| Formula | Case | Functional | Remark | Result |
|---|---|---|---|---|
| isolated Ti⁰–Bi⁰ atom pair | ΔE = E<sub>pair</sub> − ΣE_atom, lowest electronic state identified | scalar-relativistic MP2 | not checked against measurements; lacks spin-orbit coupling, which matters here | interaction energy at a separation of 1.8 Å 6.975 eV; interaction energy at a separation of 2 Å 1.405 eV; interaction energy at a separation of 2.2 Å 0.470 eV; interaction energy at a separation of 2.4 Å -0.466 eV |
| wurtzite-type Al<sub>0.75</sub>Sc<sub>0.25</sub>N with gallium substituted on 16.7% of the cation sites | (0001) epitaxial film, biaxial strain of +2%, alloy modelled by one Al<sub>28</sub>Sc<sub>12</sub>Ga<sub>8</sub>N<sub>48</sub> SQS, spatially uniform P reversal passing through hexagonal BN-like layers | r²SCAN | the same calculation in r2SCAN+rVV10 missed its lab check; real films switch at far lower fields | intrinsic coercive field for forward switching, from the steepest slope of the energy path 22.0 MV/cm; intrinsic coercive field for backward switching, from the steepest slope of the energy path 21.5 MV/cm |
| BN(C(CH<sub>3</sub>)(NCH<sub>3</sub>))(CH<sub>3</sub>)_ad → Me-amd_ad + B_ad at the ruthenium (10-15) surface | Me-amd: N,N'-dimethylacetamidinate | harmonic transition-state theory on r2SCAN+rVV10//rev-vdW-DF2 | the same calculation in rev-vdW-DF2 missed its lab check on barriers | lg(k<sub>fwd</sub>/s⁻¹) at 200 °C 4.0; lg(k<sub>fwd</sub>/s⁻¹) at 300 °C 5.6; lg(k<sub>fwd</sub>/s⁻¹) at 400 °C 6.6; log10 of the reverse rate coefficient in s⁻¹ per surface site at 300 °C, for unit coverages of the reacting species 4.1 |
| amorphous SiO2 with 4.1 OH per nm² | reaction [C4H12NSi]* + Mo(cht)(CO)3 → [C4H12NSi]Mo(cht)(CO)2* + CO (Mo(cht)(CO)3 = tricarbonyl(cycloheptatriene)molybdenum) at a full inhibitor layer of bis(dimethylamino)dimethylsilane (bound by SiMe2(NMe2)2 + H* → SiC4H12N* + C2H7N; 2.1 per nm²), 1.45 nm² cell, gas at 10 Pa | transition-state theory on optB88-vdW//r2SCAN+rVV10 | not checked against measurements; one patch of a glass that a learned potential made; the reference layer relaxed to a lower form; the slab has a lower form; with estimated vibrations | log10[k<sub>des</sub>(product) (s⁻¹)] at 250 °C 12.9 |